Computed values

Formula; Symmetry; Theory; Conduction-band effective mass [m₀]
Cu2GaAlSe4; I-4; PBE; 0.07